Calculated properties

RPBE run on IrGa3 in P42/mnm, #136, compare: mixture finished: E_g (RPBE) = 0.00 eV
RPBE run on YNiSi in Pnma, #62, compare: structure finished: E_g (RPBE) = 0.00 eV
RPBE run on UNbC2 in R-3m, #166, compare: elements finished: E_g (RPBE) = 0.00 eV
RPBE run on Zr2PbC MAX phase, compare: elements finished: E_g (RPBE) = 0.00 eV
RPBE run on Ni2TiIn in Fm-3m, compare: mixture finished: E_g (RPBE) = 0.00 eV